vdW-DF2 predicts that (C4H8O2)(Br2) in C2/m has a calculated least direct gap of 1.92 eV. r²SCAN+rVV10 gives V2MoO8 in P1 (ISPIN = 1) a calculated least direct gap of 2.60 eV. HSE06 predicts that CsCu3TiS4 in P2_1/m has a calculated least direct gap of 2.80 eV. r²SCANh predicts that CsSH in I4/m has a calculated least direct gap of 4.55 eV and a density of 3.50 g/cm³. HSE06 predicts that RbZnGaAs2 in I-4m2 has a calculated least direct gap of 0.22 eV. r²SCAN+U predicts that Ni6Sb2O11 in P-1 has a calculated least direct gap of 2.25 eV. HSE06 predicts that Ag3TeBr in R3 has a calculated least direct gap of 1.72 eV. r²SCAN+U predicts that CrRhSbO6 in P42nm has a calculated least direct gap of 0.23 eV. PBE0 predicts that RaHfF6 in Fm-3m has a calculated least direct gap of 9.63 eV, a density of 4.18 g/cm³ and an energy above competing phases of -23 meV/atom. Measurements on TlS (TlS II, α-NaFeO2 type, R-3m) find an optical gap of 1.0 eV (298 K, high-pressure phase retained at ambient pressure, uncertainty 0.1 eV, optical absorption). HSE06 predicts that TlS in P-62m has a calculated least direct gap of 1.72 eV. HSE06 gives K4As2O7Br2 in C2 a calculated least direct gap of 3.19 eV. HSE06 gives Lu2Mo3O12 in Fmm2 a calculated least direct gap of 4.31 eV. HSE06 predicts that BaZn2P2 in P-3m1 has a calculated least direct gap of 1.64 eV. HSE06 predicts that Ba2Cu2ThS5 in C2/m has a calculated least direct gap of 1.83 eV. HSE06 predicts that Si2BrF7 in Cm has a calculated least direct gap of 6.73 eV. r²SCAN predicts that LiCaH3 in Imma has a calculated least direct gap of 2.09 eV.